Formula & Case & Theory & Remark & Result \\
\hline
TiCl₄* on rutile TiO₂(110) fluorinated with 5.2 on-top and 5.2 bridging F per nm² & adsorbed as the whole molecule, 0.87 per square nanometre & r²SCAN+rVV10 & the surface is metastable, as it has a lower form & q_ads (Bader, net) 0.04 e; vacuum-level change caused by the adsorbate 0.07 eV \\
CH₂CH adsorbed on the Si-terminated (112) surface of tetragonal MoSi₂ & - & rev-vdW-DF2 & - & total net Bader charge summed over the adsorbate atoms -0.68 e; ΔΦ upon adsorption (1 adsorbate per 1.24 nm²) -0.16 eV; maximum harmonic vibrational wavenumber of the adsorbate 3092 cm-1 \\
Mo₂N(001) slab (β phase, Mo/N termination) with Mo(NH₂)(HI)I₂ adsorbed & - & rev-vdW-DF2 & close to its periodic image, so may depend on the cell's size; some starts fell apart, so it may be short-lived & total net Bader charge summed over the adsorbate atoms -0.71 e; ΔΦ upon adsorption (1 adsorbate per 1.08 nm²) -0.18 eV; maximum harmonic vibrational wavenumber of the adsorbate 3420 cm-1 \\
CH3N(C)CH2CCH adsorbed on Ni(111) & - & rev-vdW-DF2 & - & total net Bader charge summed over the adsorbate atoms -0.77 e; ΔΦ upon adsorption (1 adsorbate per 0.85 nm²) -1.50 eV; maximum harmonic vibrational wavenumber of the adsorbate 3045 cm-1 \\